Computed values

Formula, Space group, System, Method, Remark, Result
V_O at the 180° (010) domain wall in orthorhombic Pca2_1 HfO2, -, "defect of charge +1 at the 4-coordinated O site (0.25, 0.25, 0.25) in paraelectric parent coordinates, one per 53 Å² of wall, tetragonal pattern unreversed, polar layers unshifted", HSE06 on r2SCAN+rVV10 geometries, "not checked against measurements; uncorrected for its images' field, which can attract the wall", defect–domain-wall binding energy (positive = attractive) 0.470 eV; abs(ΔE) between the two domains 0.003 eV
"OH⁻ attack, with N(CH3)4⁺ present, on the B-O bond of the BSG cluster B(OH)F-OSi(OH)3 in water", -, "associative mechanism, 3 additional explicit waters, preformed etchant complex at 1 mol/L", LC-ωPBE-D3(BJ)/SMD//B3LYP-D4, this method missed its lab check; the change with temperature is unreliable, "log₁₀(k_TST/s⁻¹) per bond (80 °C, [preassociated etchant] = 1 M) 3.7"
antiferrodistortive strontium titanate, -, "scandium at the titanium position, charge -1, atom: O with 1 Ti at 1.88 Å, 1 Sc at 2.04 Å and 4 Sr at 2.66 to 2.88 Å, 2.0 Å from the defect", PBEsol ΔSCF on r2SCAN geometries, such values missed their lab check, O 1s core-level shift relative to the same site in the perfect crystal -0.08 eV; O 1s binding energy minus its site-averaged value in the defect-free lattice -0.07 eV
H/Cu(111) at a coverage of 9.1 atoms/nm², -, "recoil ejection of Cu from the surface, surface-normal outward recoil, Er = 5.27 eV, Cu with 9 Cu-Cu / 2 Cu-H bonds to the surface, 0.93 Å below the topmost atom, lateral cell 0.66 nm², 0 K, one trajectory", r2SCAN molecular dynamics, -, "strongest attractive force pulling the copper atom back towards the surface 2.20 eV/Å; upward displacement of the Cu atom at maximum force 2.71 Å; θ_exit (from the surface normal, as the Cu comes clear) 3 deg; in-plane kinetic energy of Cu on leaving the surface 0.00 eV; slab kinetic energy as the Cu atom clears the surface 0.15 eV; max. displacement in the slab as the Cu gets clear 0.30 Å"
one Mg atom on free-standing monolayer 1T-PtSe2 with one Pt vacancy, -, -, RPBE on r2SCAN+rVV10 geometries, "not checked against measurements; may not be converged; a trap on the path costs more to leave; from below, a trap on the path costs more to leave; leaving the opening costs more", "energy barrier for penetration through the sheet from below, measured from the landing site 0.93 eV"
"aqueous conversion of [Ti(C2H3O2)2(OH)3]⁻ (distorted octahedral, singlet, ligand bound by 3 carboxyl O) to [TiO(C2H3O2)2(OH)(H2O)2]⁻ (octahedral, singlet, ligand bound by 2 carboxyl O)", -, "balanced by liquid water; ligand, in any protonation state: acetate", PBE0-D3(BJ)/SMD//B3LYP-D4 with no outer waters, not checked against measurements, standard Gibbs free energy change at 25 °C 15.2 kJ mol⁻¹
Sc–O cleavage reaction Sc(OH)2(H2O)–OSi(OH)3 + HF + H3O⁺ in water (scandium silicate cluster model), -, "3 more waters included explicitly, 1 mol dm⁻³ etchant with its components already associated, metal first takes up the new ligand", ωB97M-V/SMD//B3LYP-D4, "this method missed its lab check; the change with temperature is unreliable; the metal has fewer neighbors than in many solids, so may react far more easily than its film; the metal may hold too few waters; ωB97M-V's barriers on metals are below measured ones; forms with a further bridge, which can be much lower, were left out", "maximum Gibbs energy rise from the reactants or any minimum to a later transition state at 80 °C 51.8 kJ mol⁻¹; log₁₀(k_TST/s⁻¹) per bond (80 °C, [preassociated etchant] = 1 M) 5.2"
"N-site-doped AlN (P63mc, [P]/([P]+[N]) = 2.78%, N_P = 1.3×10²¹ cm⁻³)", -, "periodic dopants in charge state q = 0, undoped lattice parameters from r2SCAN, w/o SOC", LAK on r2SCAN geometries, not checked against measurements, Ω_cell × rms electron–dopant matrix element Mkk′ for k and k′ 0.63 Å⁻¹ apart at 0.80 eV from the band edge 70 eV Å³
elementary step CH3F* → CH3* + F* on D0₂₃-type ZrAl3(110) with Al termination, -, -, RPBE//rev-vdW-DF2, -, activation energy (Ea) relative to the adsorbed reactant state 0.52 eV; apparent activation energy relative to the gas-phase reactant 0.56 eV
RhSi, Pnma, "Ca on Si's site, rich limits set by the pure elements or spontaneous vacancies, ignoring other compounds", r2SCAN, not checked against measurements, "defect formation energy of dissolved Ca, Rh-rich chemical potentials, bulk Ca reference 0.96 eV; defect formation energy of dissolved Ca, Si-rich chemical potentials, bulk Ca reference 2.66 eV"
(0001)-oriented wurtzite-type Al0.67Sc0.33N between Ru(0001) electrodes at zero bias, -, "8 cation planes thick, ordered alloy with zigzag chains of the rarer cation, hcp Ru strained to fit the film, abrupt single-domain model, with 1/3 N added for each outermost cation at its top interface, polarized away from the top interface", PBEsol on r2SCAN+rVV10 geometries, not checked against measurements, internal electric field along the film normal (positive along the polarization) -1.4 MV/cm
β-Si3N4, P63/m, "Ge on Si's site next to a vacancy of N, in its lowest form at each charge", HSE06, its two charges lie on unlike sites or axes; not checked against measurements, (+1/0) level relative to the valence band maximum 2.71 eV; pressure coefficient of the (+1/0) transition level relative to the valence band maximum -5 meV/GPa; linear pressure coefficient of E_CBM − ε(+1/0) 18 meV/GPa